{"compound": "La4BiAs2", "space_group": "P21/m", "system": "neutral native arsenic interstitial (As_i), 28-atom cell", "method": "optB88-vdW", "density of states within about 0.4 eV of the Fermi energy [states/eV per atom]": 0.754}
{"compound": "NaRhS2", "space_group": "P-3m1", "method": "HSE12s", "computed lowest direct bandgap [eV]": 2.589}
{"compound": "Pd3NiSn6", "space_group": "P21/c", "system": "neutral tin-site vacancy (VSn) (next to 1 Ni, 4 Pd and 4 Sn), 40-atom cell, from the pure elements", "method": "optPBE-vdW", "remark": "doubtful: it includes the strain energy of another functional's geometry", "formation energy E_f [eV]": 0.96}
{"compound": "W2MoVS8", "space_group": "Imm2", "method": "rVV10", "remark": "doubtful", "density of states within about 0.4 eV of the Fermi energy [states/eV per atom]": 0.296}
{"compound": "Ac2MnO2Se2", "space_group": "P-1", "system": "neutral Se vacancy, 28-atom cell", "method": "r2SCAN", "net spin magnetization integrated over the cell [μB]": 0.000, "maximum site-projected spin moment [μB]": 4.156}
{"compound": "CuMnVO4", "space_group": "Cmcm", "system": "hafnium substituting for vanadium (Hf_V), 1 in 4", "method": "r2SCAN", "remark": "not the ground state", "net spin magnetization integrated over the cell [μB]": 19, "maximum site-projected spin moment [μB]": 4.431}
{"compound": "TaMo7", "space_group": "P4/mmm", "system": "neutral molybdenum-site vacancy (VMo) (site 4 of 4), 32-atom cell, Ta-rich", "method": "r2SCAN+SOC", "remark": "doubtful: it includes the strain energy of another functional's geometry", "formation energy E_f [eV]": 3.34}
{"compound": "SrH4N2", "space_group": "Fddd", "method": "r2SCAN", "computed widest gap in the density of states around E_F [eV]": 2.793, "computed occupied-unoccupied gap [eV]": 2.793}